Calculated properties

thermal ALD of Ir on Ir(111) from Ir(EtCp)(cod), then N2H4, doses: 10 Pa for 2 s then 100 Pa for 10 s, with 5 s purges, cod: 1,5-cyclooctadiene by a mean-field microkinetic model on RPBE//rev-vdW-DF2 (worse than guessing on published processes) (remark: this model missed its lab check; the model has no sink for the precursor's carbon, so any that stays limits growth; no growth of Ir; that may be false, as this functional puts deposition too far uphill) -> net GPC (Ir, 100 °C) 0.00 atoms/nm², net GPC (Ir, 200 °C) 0.00 atoms/nm², net GPC (Ir, 300 °C) 0.00 atoms/nm², net GPC (Ir, 400 °C) 0.00 atoms/nm²